First-principles data

* triclinic Li4H4SeSO10 (space group P1): PBE+D3(BJ) computed energy gap 4.25 eV
* 3R-CaSi2 (space group R-3m): PBEsol density of states N(E) averaged over approximately E_F ± 0.4 eV 0.295 states/eV per atom
* trigonal In3Al2GaN6 (indium aluminum gallium nitride) (space group P31m): HSEsol (remark: doubtful: it includes the strain energy of another functional's geometry) energy of mixing ΔE_mix (reference states: InGaN2 and InAlN2, both in space group P3m1) -1.160 meV atom⁻¹
* Zr3Al (space group Pm-3m), (111) surface, 10.1 Å film: PBE density of states N(E) averaged over approximately E_F ± 0.2 eV 1.499 states/eV per atom
* rhombohedral indium (space group R-3m): PBE density of states N(E) averaged over approximately E_F ± 0.2 eV 0.504 states/eV per atom, mean Fermi velocity ⟨v_F⟩ 11.72 10⁵ m/s
* orthorhombic intermetallic ZrTa (space group Cmmm), (010) surface plane, film 14.3 angstroms in thickness: r2SCAN+D3(BJ)-ATM+SOC E_surf 1.88 J m-2
* trigonal Hg6S3Se2Te (space group P3m1), neutral V_S center (site 3 of 3), 36-atom supercell, elemental reference states: PET-OMAD-S+D3(BJ) (machine-learned potential) formation energy 1.55 eV
* In5PAs4 (space group R3m): r2SCAN computed lowest direct bandgap 0.218 eV
* rhombohedral Pb2SSe (space group R-3m), (11-20) surface plane, film 6.4 angstroms in thickness: PBEsol E_surf 0.61 J m-2
* CuPt-ordered In2PAs (space group R3m), (11-20) surface plane, film 4.2 angstroms in thickness: PBEsol EA 3.64 eV
* LaAlSi (space group I41md), neutral Si-on-Al antisite, 30-atom cell, from the pure elements: PBEsol+D3(BJ) (remark: doubtful: it includes the strain energy of another functional's geometry) formation energy 0.06 eV
* rhombohedral YSc2In2N5 (yttrium scandium indium nitride) (space group R3m), neutral V_N center (next to 6 Sc), 30-atom supercell, elemental reference states: PBE formation energy 3.36 eV